Task: estimate the DFT (r2SCAN) result for a dilute Cu solute in ZrAl8C7 (R-3m) (remark: it replaces Al).
Answer: solution energy referenced to the solute chemical potential at saturation 2.68 eV and solute relaxation volume -0.3 Å³ per solute atom

Task: estimate the DFT (r2SCAN) result for an isolated Al impurity in antiperovskite Mn3NSn (Pm-3m, No. 221) (remark: it replaces Sn).
Answer: solution energy referenced to the solute chemical potential at saturation 1.49 eV and solute relaxation volume -8.4 Å³ per solute atom

Task: estimate the DFT (r2SCAN) result for an isolated Sr impurity in CuPt7 (Fm-3m, No. 225) (remark: it replaces Cu).
Answer: solution energy referenced to the solute chemical potential at saturation 2.49 eV and solute relaxation volume 13.6 Å³ per solute atom

Q: What does DFT (r2SCAN) give for a dilute Sb solute in ThSi2-type YSi2 (I41/amd) (remark: it replaces Si)?
A: The solution energy referenced to the solute chemical potential at saturation is 2.13 eV, the solute relaxation volume is 17.8 Å³ per solute atom and the binding energy Eb of the most strongly bound adjacent solute–vacancy pair is 1.25 eV.